Computed values

Crystal; Symmetry; Case; Method; Remark; Cell spin magnetic moment [μ_B]; Largest on-site spin moment [μ_B]
Ga4Se3S; P3m1; substitutional Zn on the Ga site (site 3 of 4), (0001)-oriented, in-plane biaxial strain of -2.4%, 1 of 16 sites doped; PBE+D3(BJ); doubtful: the moment doesn't fit the electron count, so bands are partly filled on this k-mesh; 0.554; 0.025